crystal & system & theory & remark & result \\
\hline
low-density amorphous structure of InGaZnO4 at 5.24 grams per cubic centimetre & O atom (bonded to 3 In and 1 Zn at 2.02 to 2.22 Å), defect-free, quenched sample 2 & r²SCAN with semicore states & such values missed their lab check; a learned potential made the glass & C_Q(¹⁷O) 1.81 MHz \\
amorphous ternary oxide containing indium and gallium in a mole ratio of 1 to 1 & O atom (neighbours Ga at 1.87 Å (which has 4 O), In at 2.15 Å (6 O), In at 2.19 Å (6 O); 3.26 Å from the defect) at an O vacancy (charge +2; the missing O was bonded to 1 In and 2 Ga; nearest metals Ga at 1.8 Å, In at 2.3 Å, Ga at 2.7 Å, Ga at 2.8 Å and In at 3.2 Å) & HSE06 on r²SCAN geometries & such values missed their lab check; a learned potential made the glass; includes a lasting rearrangement of the glass & C_Q(¹⁷O) 3.73 MHz; quadrupolar asymmetry 0.43 \\
amorphous phase of In-Ga-Zn-O with 3:1:2 cation stoichiometry & O atom (bonded to 2 In and 1 Zn; 2.94 Å from the defect) at an O vacancy holding two H (charge 0; as two H on metals; the missing O was bonded to 1 In, 1 Ga and 2 Zn; nearest metals Zn at 1.9 Å, Ga at 1.9 Å, Zn at 2.2 Å, In at 2.8 Å and Ga at 3.4 Å) & HSE06 on r²SCAN geometries & such values missed their lab check; a learned potential made the glass & C_Q(¹⁷O) 4.66 MHz \\
amorphous ternary oxide containing gallium and zinc in a mole ratio of 1 to 5 & O atom (bonded to 3 Zn at 1.90 to 1.94 Å) (the lower in coupling of 2 such), defect-free, quenched sample 1 & r²SCAN with semicore states & such values missed their lab check; a learned potential made the glass; the sign means little, as η is near 1 & C_Q(¹⁷O) -2.36 MHz \\
amorphous phase of In-Ga-Zn-O with 4:1:1 cation stoichiometry & O atom (bonded to 2 In, 1 Ga and 1 Zn at 1.91 to 2.15 Å), defect-free, quenched sample 2 & r²SCAN with semicore states & such values missed their lab check; a learned potential made the glass & C_Q(¹⁷O) 3.15 MHz \\
amorphous Ga2O3 & O atom (bonded to 3 Ga; 2.58 Å from the defect) at interstitial H (charge -1; as H on metal; nearest metals Ga at 1.5 Å, Ga at 2.9 Å, Ga at 2.9 Å, Ga at 3.0 Å and Ga at 3.0 Å) & r2SCAN & such values missed their lab check; a learned potential made the glass; usually not the lowest form at this charge; includes a lasting rearrangement of the glass & C_Q(¹⁷O) 5.51 MHz; quadrupolar asymmetry 0.78 \\
amorphous ternary oxide containing gallium and zinc in a mole ratio of 2 to 1 & O atom (bonded to 2 Ga and 1 Zn; 3.07 Å from the defect) at interstitial H (charge -1; as a hydroxyl; nearest metals Zn at 2.6 Å, Zn at 2.6 Å, Zn at 2.6 Å, Zn at 2.7 Å and Zn at 2.7 Å) & r2SCAN & such values missed their lab check; a learned potential made the glass; metals trap two of the electrons, and in HSE06 such forms are almost never as stable as charge +1; includes a lasting rearrangement of the glass & C_Q(¹⁷O) 5.41 MHz; quadrupolar asymmetry 0.82 \\
amorphous In-Ga oxide (In:Ga = 3:1) & O atom (bonded to 2 In and 1 Ga at 1.90 to 2.05 Å), defect-free, quenched sample 1 & r²SCAN with semicore states & such values missed their lab check; a learned potential made the glass & C_Q(¹⁷O) 5.85 MHz \\
amorphous In-Ga-Zn oxide (In:Ga:Zn = 4:2:3) & O atom (bonded to 2 In and 1 Ga; 3.39 Å from the defect) at interstitial H (charge -1; as H on metal; nearest metals In at 1.8 Å, In at 2.2 Å, Zn at 2.4 Å, In at 2.5 Å and In at 3.1 Å) & HSE06 on r²SCAN geometries & such values missed their lab check; a learned potential made the glass; usually not the lowest form at this charge & C_Q(¹⁷O) 4.68 MHz \\
amorphous In2O3 & O atom (bonded to 4 In at 2.14 to 2.30 Å), defect-free, quenched sample 3 & r2SCAN & such values missed their lab check; a learned potential made the glass & C_Q(¹⁷O) -2.36 MHz; quadrupolar asymmetry 0.23 \\
amorphous phase of In-Ga-Zn-O with 1:1:2 cation stoichiometry & O atom (bonded to 1 In, 1 Ga and 1 Zn; 2.93 Å from the defect) at interstitial H (charge -1; as H on metal; nearest metals Zn at 1.8 Å, In at 1.9 Å, Zn at 2.9 Å, Ga at 3.0 Å and Zn at 3.2 Å) & HSE06 on r²SCAN geometries & such values missed their lab check; a learned potential made the glass; usually not the lowest form at this charge & C_Q(¹⁷O) 5.39 MHz \\
amorphous In-Ga-Zn oxide (In:Ga:Zn = 1:3:2) & O atom (bonded to 3 Ga; 2.57 Å from the defect) at an O vacancy holding two H (charge 0; as two H on metals; the missing O was bonded to 2 Ga and 1 Zn; nearest metals Ga at 1.9 Å, Ga at 2.0 Å, Zn at 2.2 Å, Ga at 3.1 Å and Ga at 3.2 Å) & r2SCAN & such values missed their lab check; a learned potential made the glass & C_Q(¹⁷O) 5.45 MHz; quadrupolar asymmetry 0.51 \\
amorphous phase of In-Ga-Zn-O with 2:2:1 cation stoichiometry & O atom (bonded to 2 In, 1 Ga and 1 Zn at 1.93 to 2.22 Å), defect-free, quenched sample 4 & r²SCAN with semicore states & such values missed their lab check; a learned potential made the glass & C_Q(¹⁷O) 3.12 MHz \\
amorphous In-Ga-Zn oxide (In:Ga:Zn = 1:3:6) & O atom (bonded to 1 Ga and 3 Zn; 3.81 Å from the defect) at interstitial H (charge -1; as a hydroxyl; nearest metals Zn at 2.4 Å, Zn at 2.4 Å, In at 2.6 Å, Zn at 2.7 Å and Zn at 2.7 Å) & LAK on r²SCAN geometries & such values missed their lab check; a learned potential made the glass; metals trap two of the electrons, and in HSE06 such forms are almost never as stable as charge +1 & C_Q(¹⁷O) -2.07 MHz \\
amorphous phase of In-Ga-Zn-O with 1:2:1 cation stoichiometry & O atom (bonded to 1 In, 2 Ga and 1 Zn; 3.17 Å from the defect) at interstitial H (charge -1; as a hydroxyl; nearest metals Zn at 2.3 Å, Ga at 2.4 Å, Zn at 2.9 Å, In at 2.9 Å and Ga at 3.0 Å) & HSE06 on r²SCAN geometries & such values missed their lab check; a learned potential made the glass; metals trap two of the electrons, and in HSE06 such forms are almost never as stable as charge +1; includes a lasting rearrangement of the glass & C_Q(¹⁷O) -3.28 MHz \\
amorphous phase of In-Ga-Zn-O with 2:3:1 cation stoichiometry & O atom (bonded to 1 In, 1 Ga and 2 Zn; 3.90 Å from the defect) at an O vacancy holding two H (charge +2; as one H on metal and a hydroxyl; the missing O was bonded to 1 In and 2 Ga; nearest metals Ga at 2.0 Å, In at 2.0 Å, Ga at 2.5 Å, Zn at 3.5 Å and Ga at 3.5 Å) & HSE06 on r²SCAN geometries & such values missed their lab check; a learned potential made the glass & C_Q(¹⁷O) 2.82 MHz \\